First-principles data

Q: What does r²SCAN on r²SCAN+rVV10 geometries give for a surface Ru atom (bonded to H, 6 Al and 4 Ru; level with the adsorbate-free surface's top heavy atom) beside reacted Si(OEt)4 (split into C6H15O3Si (on Al and Ru) and C2H5O (on Al and Ru)) on clean RuAl(110) surface (surface coverage 1.00 nm⁻²) (remark: other products may be lower)?
A: The Bader charge of Ru (ground state) is -1.68 e and the Bader charge of Ru (with the core hole, counting its charge) is -1.52 e.

Task: estimate the r²SCAN on r²SCAN+rVV10 geometries result for a Ru atom (in C8H10O2Ru; bonded to 6 C, and to O of the surface) of the adsorbed product of the step Ru(dmbd)(CO)3 → Ru(dmbd)(CO)2* + CO (dmbd = 2,3-dimethylbutadiene) on hydroxylated α-Al₂O₃(0001) surface with 15.3 bridging OH groups per nm² (surface coverage 0.73 nm⁻²) (remark: the product may have lower forms).
Answer: Bader charge of Ru (ground state) 0.79 e, Bader charge of Ru (with the core hole, counting its charge) 0.46 e and adsorbate's gain of Bader electrons with the core hole (which overstates the charge transfer) 0.14